Simulation summary

zinc-blende AlAs [F-43m], La on Al's site | DFT (r2SCAN) | unpaired electrons (charge +1) 1 | unpaired electrons (charge 0) 0.0